Calculated properties

At the r2SCAN+rVV10 level, La2SbF3 (P-3m1, No. 164) shows a calculated smallest direct band-gap energy E_g,dir of 1.58 eV.
At the r2SCANh level, GeSiS4 (I-4, No. 82) shows a calculated smallest direct band-gap energy E_g,dir of 3.74 eV, a calculated E_gap with SO coupling of 3.52 eV, a theoretical density of 2.73 g cm⁻³ and a decomposition energy (negative if stable) of 14 meV per atom.
At the HSE06 hybrid DFT level, KMgAs (potassium magnesium arsenide) (P4/nmm, No. 129) shows a calculated smallest direct band-gap energy E_g,dir of 2.06 eV and a calculated E_gap with SO coupling of 1.92 eV.
At the r2SCAN meta-GGA level, a neutral vacancy on the Te sublattice in KBa3BiTe2 (potassium barium bismuth telluride) (Cc, No. 9) (μ_Te at the Te-rich limit) shows a defect formation enthalpy ΔH_f of 4.50 eV.
According to r2SCAN meta-GGA, TlSrVO5 (thallium strontium vanadium oxide) (C2/c, No. 15) has a theoretical density of 5.95 g cm⁻³ and a cohesion energy of 5.16 eV/atom.
At the r2SCAN+rVV10 level, the (11-1) surface of Na3ScF6 (P21/c) shows a surface energy of 0.61 J/m².
At the r2SCAN meta-GGA level, LuTa3O9 (P21/m) shows a bulk elastic modulus of 154 GPa.
At the r2SCAN meta-GGA level, TiB3O6 (Pnma) shows a theoretical density of 2.49 g cm⁻³, a decomposition energy (negative if stable) of 41 meV per atom and a cohesion energy of 6.71 eV/atom.
According to HSE06, as a correction to r2SCAN+rVV10, the (102) surface of RbCuZnTe2 (rubidium copper zinc telluride) (I-4m2, No. 119) (remark: about 2.6 eV less on a face of like energy; the crystal distorts in a learned potential) has a HSE06 depth of the valence band maximum below the vacuum level of 4.69 eV and a HSE06 electron affinity of the most stable surface of 2.76 eV.
At the r2SCAN meta-GGA level, the (10-12) surface of BaTcO3 (barium technetium oxide) (P63/mmc, No. 194) shows a surface energy of 1.30 J/m².
At the r2SCAN meta-GGA level, the (111) surface of La16O23(O2) (P1, No. 1) shows a surface energy of 0.76 J/m².
According to r2SCAN+rVV10, the (011) surface of Zn2AsBr (Pna21, No. 33) has a surface energy of 0.41 J/m².
According to r2SCAN meta-GGA, MnFe3O2N3 (P3m1, No. 156) has a largest atomic magnetic moment of 3.40 μB, a magnetisation μ_0M of 0.00 T and an E(lowest non-FM order) − E(FM) of -272 meV per magnetic atom.
At the r2SCAN+U level, a neutral vacancy on the O sublattice in garnet-type Na3Sc2V3O12 (μ_O at the O-rich limit) shows a defect formation enthalpy ΔH_f of 5.34 eV.
At the r2SCAN+rVV10 level, Sc6AsSe5 (C2/m, No. 12) shows an enthalpy of formation of -1.83 eV/atom.
According to r2SCAN+rVV10, Zn3BeTe4 (zinc beryllium telluride) (P3m1, No. 156) has a bulk elastic modulus of 54 GPa.